## RbPbGaTe3 (Cmcm)
r2SCAN+rVV10 results
mean atomic volume: 36.0 Å³ per atom

## RbSrBrCl2 (P4/mbm)
r2SCAN+rVV10 results
main component Vzz of the EFG tensor at Rb: 3.00 ×10²¹ V/m²
asymmetry parameter of the electric field gradient at Rb: 0.90
Rb quadrupolar coupling magnitude: 9.67 MHz
highest ν_NQR(Rb): 5.45 MHz
main component Vzz of the EFG tensor at Sr: 3.04 ×10²¹ V/m²
asymmetry parameter of the electric field gradient at Sr: 0.00

## Cu3MoO5(SO4) (Pnma)
r2SCAN+U results
maximum integrated spin magnetization within an atomic sphere: 0.74 μB
average spin splitting within 1 eV below the valence band maximum: 0.007 eV
average spin splitting in the lowest 1 eV of unoccupied states: 0.006 eV
E(best non-AM order) − E(best AM order): 0.1 meV per magnetic atom

## Ca2Pd5Au4 (Fmmm)
r²SCAN results
interband imaginary permittivity ε″ at 0.5 eV: 42
interband imaginary permittivity ε″ at 0.75 eV: 35
interband imaginary permittivity ε″ at 1 eV: 30
interband imaginary permittivity ε″ at 1.25 eV: 25
interband imaginary permittivity ε″ at 1.5 eV: 22
interband imaginary permittivity ε″ at 2 eV: 15